Simulation summary

PBEsol gives SrSn2 (R-3m) a ρ_calc of 5.50 g/cm^3, an energy above the lowest-energy combination of other phases of 22 meV/atom and an electronic density of states at the Fermi level N(EF) of 0.11 per eV per atom.
r²SCAN gives HfAuIn (F-43m) a ρ_calc of 12.30 g/cm^3, an energy above the lowest-energy combination of other phases of -56 meV/atom and an E_coh of 4.59 eV per atom.
r²SCAN gives Re2Co21B6 (Fm-3m, #225) a ρ_calc of 9.95 g/cm^3, an energy above the lowest-energy combination of other phases of 34 meV/atom, an E_coh of 5.32 eV per atom and an electronic density of states at the Fermi level N(EF) of 0.95 per eV per atom.
r²SCAN+rVV10 predicts that Te2S5 (P42/nmc) has a ρ_calc of 4.27 g/cm^3, an energy above the lowest-energy combination of other phases of 328 meV/atom, an E_coh of 2.58 eV per atom and an electronic density of states at the Fermi level N(EF) of 0.32 per eV per atom.